We ran r2SCAN+rVV10 on a surface Pd atom (bonded to 9 Pd, and to C of the adsorbate; 0.2 Å above the adsorbate-free surface's top heavy atom; one of 2 alike) beside reacted AlEt3 (split into C2H5Al (on Pd) and 2 × C2H5 (on Pd)) on bare (111)-oriented palladium surface (adsorbate coverage of 0.95 per nm²) (remark: other products may be lower) and found that its smallest bond length d(Pd–Pd) is 2.74 angstrom, its length of the longest palladium–palladium bond is 2.90 angstrom and its surface–adsorbate Pd–C bond length is 2.05 angstrom.